Computed values

crystal & symmetry & system & method & remark & result & measured \\
\hline
VMn$_{5}$Co$_{6}$ & Cmmm & - & r2SCAN + SOC & - & magnetocrystalline anisotropy constant 0.052 MJ/m³; magnetic anisotropy energy (MAE) 0.0038 meV per magnetic atom; anisotropy field 0.071 T; hardness parameter κ 0.14; upper limit of the energy product 100 kJ/m³ & - \\
C13H6F5N & P-1 & - & r2SCAN+rVV10 shifted to the HSE06 gap & - & Abbe value 7.8 & - \\
Ag2MgSnSe4 & I-4 & - & GW (G0W0 from r2SCAN) & - & theoretical smallest valence-to-conduction band separation at the same k-point 1.59 eV; theoretical E$_{gap}$ with SO coupling 1.56 eV; theoretical minimum vertical band gap in the presence of SOC 1.56 eV & - \\
YSn$_{3}$/ZnTe(110) interface & - & - & r2SCAN & - & interface energy -0.14 J/m2 & - \\
zinc-blende GeSi & F-43m & Si-site La & r2SCAN with HSE06 band edges & further charges may be stable & trap level E$_{t}$ − E$_{v}$ (+/0) 0.41 eV; trap depth E$_{c}$ − E$_{t}$ (+/0) 0.69 eV; trap level E$_{t}$ − E$_{v}$ (0/-) 0.53 eV; trap depth E$_{c}$ − E$_{t}$ (0/-) 0.57 eV & - \\
Ti$_{6}$IrP$_{2}$ & P-62m & 193Ir Mössbauer parameters & r2SCAN & - & quadrupole splitting ΔE$_{Q}$ of Ir 6.98 mm/s; principal EFG component V$_{zz}$ at the Ir site 45.2 ×10²¹ V/m²; (V$_{xx}$ − V$_{yy}$)/V$_{zz}$ at the Ir site 0.01 & - \\
HfVSi$_{2}$O$_{7}$ & C2 & - & r2SCAN + SOC & - & magnetocrystalline anisotropy constant 0.012 MJ/m³; magnetic anisotropy energy (MAE) 0.0099 meV per magnetic atom & - \\
Sr3Pt2Sn7 & Cmmm & - & r2SCAN & - & principal EFG component V$_{zz}$ at the Pt site -4.16 ×10²¹ V/m²; (V$_{xx}$ − V$_{yy}$)/V$_{zz}$ at the Pt site 0.14 & - \\
tungsten tetrabromide oxide & I4 & Br-site S, μ$_{i}$ fixed by the host's decomposition phases & r2SCAN+rVV10 with HSE06 band edges & - & charge-state 0 formation energy (E$_{F}$ at the VB maximum) 1.78 eV & - \\
MgNiRh$_{4}$Ga$_{2}$ & P4/mmm & - & r2SCAN + SOC & - & magnetocrystalline anisotropy constant -0.17 MJ/m³; magnetic anisotropy energy (MAE) -0.12 meV per magnetic atom & - \\
Ba$_{2}$ZnFeO$_{6}$ & Fm-3m & - & r2SCAN & - & T$_{C}$ 109 K; magnetic ordering temperature in the mean-field approximation 117 K; paramagnetic Curie temperature θ$_{p}$ 117 K; bandwidth of spin-wave excitations 17 meV & - \\
Pt(111) on B-ended ReB2(0001) (rhenium diboride structure) & - & - & r2SCAN+rVV10 & - & equilibrium wetting angle θ$_{eq}$ 56 deg & - \\
Ni$_{2}$IrPdSi$_{2}$ & P4mm & - & r2SCAN & - & principal EFG component V$_{zz}$ at the Ir site -15.7 ×10²¹ V/m²; (V$_{xx}$ − V$_{yy}$)/V$_{zz}$ at the Ir site 0.00 & - \\
Fe-Co-B amorphous alloy (33 at.% Co and 20 at.% B, balance Fe) & - & - & r2SCAN & a learned potential made the glass & Young modulus 144.693 GPa & - \\
HfO2 & Pca21 & interstitial Ni, in the growth that favours it most & r2SCAN with HSE06 band edges & further charges may be stable & charge-state +1 formation energy (E$_{F}$ at the VB maximum) 0.21 eV & - \\
P-4m2 AlInP$_{2}$(112) [zincblende (110)] deposited on F-43m SiGe(110), fit 2 & - & - & r2SCAN+rVV10 & - & interface dipole Δ -0.31 eV & - \\
La$_{2}$Au$_{2}$Sn & P4/mbm & - & r2SCAN & - & principal EFG component V$_{zz}$ at the Au site 21.5 ×10²¹ V/m²; (V$_{xx}$ − V$_{yy}$)/V$_{zz}$ at the Au site 0.33 & - \\
wurtzite indium mononitride & - & vacant In site & HSE06 & - & trap level E$_{t}$ − E$_{v}$ (2+/+) 0.56 eV; trap depth E$_{c}$ − E$_{t}$ (2+/+) 0.11 eV; trap level E$_{t}$ − E$_{v}$ (+/0) 0.67 eV; trap depth E$_{c}$ − E$_{t}$ (+/0) 0.00 eV & - \\
TlMnZrF$_{7}$ & Cmcm & - & r2SCAN + SOC & - & magnetocrystalline anisotropy constant 0.018 MJ/m³; magnetic anisotropy energy (MAE) 0.017 meV per magnetic atom & - \\
Ba$_{3}$Mg$_{2}$Cu$_{2}$P$_{4}$ & P-3m1 & - & GW (G0W0 from HSE06) & - & theoretical smallest valence-to-conduction band separation at the same k-point 1.56 eV; theoretical E$_{gap}$ with SO coupling 0.99 eV; theoretical minimum vertical band gap in the presence of SOC 1.54 eV & - \\
Co$_{3}$RuAl$_{4}$ & P4/mmm & - & r2SCAN & - & lowest-energy plasmon 20.78 eV; −ε$_{1}$/ε$_{2}$ at 633 nm 0.02 & - \\
BaCa$_{2}$RhO$_{5}$ & Immm & - & r2SCAN shifted to the HSE06 gap & - & theoretical absorption edge offset above E$_{g}$ 0.08 eV; α$_{dir}$(589 nm) 43 per μm & - \\
monolayer TiS3 on Ir(110) & - & - & r2SCAN+rVV10 & the sheet didn't stay whole & sheet-induced vacuum level shift -0.097 eV & - \\
La6PaO12 & R-3 & - & HSE06 & - & largest unsigned sphere-projected magnetic moment among oxygen sites 0.35 μ_B & - \\
Ca$_{2}$InN & R-3m & - & r2SCAN & - & T$_{lum}$ (film thickness 10 nm) 52 % & - \\
MoNiPt$_{6}$ & P4/mmm & - & r2SCAN + SOC & - & magnetocrystalline anisotropy constant 0.23 MJ/m³; magnetic anisotropy energy (MAE) 0.17 meV per magnetic atom & - \\
PtSi3As2 & P1 & - & r2SCAN & - & square root of the a-axis mean-square displacement of Pt at 298 K 0.059 angstrom; root-mean-square displacement of platinum atoms along b at 298 K 0.059 angstrom; 298 K rms displacement ⟨u_c²⟩^(1/2) of platinum atoms 0.059 angstrom; square root of the a-axis mean-square displacement of Si at 298 K 0.071 angstrom; root-mean-square displacement of silicon atoms along b at 298 K 0.069 angstrom; 298 K rms displacement ⟨u_c²⟩^(1/2) of silicon atoms 0.071 angstrom & - \\
Bi3Te2S & P-3m1 & holes & r2SCAN + SOC & The undoped crystal's own electrons and holes change the coefficient by 10 μV/K or more up to 10¹⁹ per cm³ at 300 K, up to 10²⁰ at 600 K and up to 10²⁰ at 900 K, and the second set's often at heavier doping and lower temperature too. Those values hang on the gap, and on giving electrons and holes the same relaxation time. r2SCAN usually makes a gap too narrow. HSE06 gives these bands a gap of 0.04 eV & 600 K Seebeck coefficient when doped to 1e+18 carriers per cubic centimeter 24 μV K⁻¹ & - \\
rhombohedral lanthanum aluminium oxide & R-3c & oxygen divacancy & HSE06 & shallow levels aren't counted & highest stable charge state q$_{max}$ 4 e; lowest stable q 0 e & - \\
SrMg8Ir4 & I4/mmm & - & r2SCAN & - & C33 149 GPa & - \\
Mg$_{2}$Ir$_{3}$Sn & R-3m & - & r2SCAN & - & unsigned quadrupole coupling constant (QCC) of Ir 580 MHz; highest nuclear quadrupole resonance frequency of iridium 290 MHz & - \\
LaCuOS & P4/nmm & - & GW (G0W0 from r2SCAN) & - & theoretical smallest valence-to-conduction band separation at the same k-point 3.09 eV; theoretical E$_{gap}$ with SO coupling 3.09 eV; theoretical minimum vertical band gap in the presence of SOC 3.09 eV & band gap = 3.1 eV (ZrCuSiAs type), band gap = 3.1 eV (298 K) \\